When a neutral O interstitial in In8P3As5 (space group R3m) (48-atom cell, from the pure elements) is calculated with r2SCAN+D4 (remark: doubtful: it includes the strain energy of another functional's geometry), the defect formation energy is -1.61 eV.
When Ga_{In}× (site 2 of 5) in In₅Ga₃P₄As₄ (space group Cm, no. 8) (32-atom simulation cell, with respect to the elemental phases) is calculated with LDA (remark: doubtful: it includes the strain energy of another functional's geometry), the defect formation energy is -0.10 eV.
When V_{Se}× (site 2 of 5) in Hf₄TaSe₁₀ (space group P3̄m1, no. 164) (45-atom simulation cell, with respect to the elemental phases) is calculated with SevenNet-l3i5 (machine-learned potential) (remark: doubtful: it includes the strain energy of another functional's geometry), the defect formation energy is 2.82 eV.
When a neutral Ni-on-As antisite in YNi4As2 (space group P42/mnm) (28-atom cell, from the pure elements) is calculated with r2SCAN, the defect formation energy is 2.15 eV.